First-principles data

- LiRh intermetallic (P-6m2), (11-20) facet, film thickness 3.9 Å: PBE WF 3.51 eV
- anti-CdCl2-type Cs2O (R-3m), (11-20) surface, 10.3 Å film: BLYP IP 1.10 eV
- MoReSe4 (Cm), sheet, 2 layers: r²SCAN WF 4.33 eV
- SiGe3 (Imm2): PET-OMat-S (machine-learned potential) maximum zone-centre vibrational frequency of the computational cell 377.1 cm⁻¹, ΔH_mix from the P63/mmc end members Ge and Si 15.28 meV atom⁻¹